First-principles data

MACE-MPA-0 (machine-learned potential) predicts that Zr3Sc3Ru2Pt4 (I4/mmm) has a Voigt–Reuss–Hill shear modulus of 40.01 GPa, an isotropic Young's modulus in the Voigt–Reuss–Hill (VRH) scheme of 110.3 GPa, a maximum phonon frequency at Γ (simulation cell) of 232.8 cm⁻¹, a ΔE_mix vs. P4/mmm Sc3RuPt2 and P4/mmm Zr3RuPt2 of -12.23 meV atom⁻¹, a ν_H of 0.379 and a v_L (polycrystal) of 4.386 km s⁻¹.

PET-MAD-S 1.6 (machine-learned potential) predicts that monoclinic Sr2PtI (P2_1/m, No. 11) has a Voigt–Reuss–Hill shear modulus of 15.86 GPa, an isotropic Young's modulus in the Voigt–Reuss–Hill (VRH) scheme of 40.75 GPa, a ν_H of 0.285, a v_L (polycrystal) of 2.883 km s⁻¹, a polycrystalline shear wave velocity of 1.581 km s⁻¹ and an elastic-constant Debye temperature T_D of 164.4 K.

optB88-vdW predicts that tetragonal ZnCdHg2S4 (I-4, No. 82) has a Voigt–Reuss–Hill shear modulus of 16.48 GPa, an isotropic Young's modulus in the Voigt–Reuss–Hill (VRH) scheme of 45.07 GPa, a maximum phonon frequency at Γ (simulation cell) of 287.9 cm⁻¹, a ΔE_mix vs. I-42d CdHgS2 and I-42d ZnHgS2 of 2.549 meV atom⁻¹, a ν_H of 0.368 and a v_L (polycrystal) of 3.667 km s⁻¹.

MACE-MPA-0 (machine-learned potential) predicts that cubic Ba2SnBiO6 (Fm-3m, No. 225) has a Voigt–Reuss–Hill shear modulus of 66.50 GPa, an isotropic Young's modulus in the Voigt–Reuss–Hill (VRH) scheme of 166.9 GPa, a c11 of 223.0 GPa, a c12 of 58.51 GPa, a c44 of 57.68 GPa and a ν_H of 0.255.

GGA-PBEsol predicts that trigonal MgBe2P2 (P-3m1, No. 164) has a Voigt–Reuss–Hill shear modulus of 60.40 GPa, an isotropic Young's modulus in the Voigt–Reuss–Hill (VRH) scheme of 149.0 GPa, a c11 of 201.6 GPa, a c12 of 47.22 GPa and a c13 of 39.56 GPa.

PET-OMat-S (machine-learned potential) gives tetragonal Sn2CuIn (P4/mmm, No. 123) a Voigt–Reuss–Hill shear modulus of 6.99 GPa, an isotropic Young's modulus in the Voigt–Reuss–Hill (VRH) scheme of 20.06 GPa, a c11 of 61.63 GPa, a c12 of 51.15 GPa, a c13 of 39.14 GPa and a c33 of 76.71 GPa.

MACE-MPA-0 (machine-learned potential) gives monoclinic AgGaTe2O8 (C2/m, No. 12) a Voigt–Reuss–Hill shear modulus of 17.02 GPa, an isotropic Young's modulus in the Voigt–Reuss–Hill (VRH) scheme of 44.14 GPa, a ν_H of 0.297, a v_L (polycrystal) of 3.494 km s⁻¹, a polycrystalline shear wave velocity of 1.877 km s⁻¹ and an elastic-constant Debye temperature T_D of 247.3 K.

PET-OMAD-S (machine-learned potential) gives rhombohedral ordered MgS0.5Se0.5 (R-3m, No. 166) a Voigt–Reuss–Hill shear modulus of 46.74 GPa, an isotropic Young's modulus in the Voigt–Reuss–Hill (VRH) scheme of 115.2 GPa, a c11 of 132.6 GPa, a c12 of 40.17 GPa, a c13 of 42.01 GPa and a c33 of 132.5 GPa.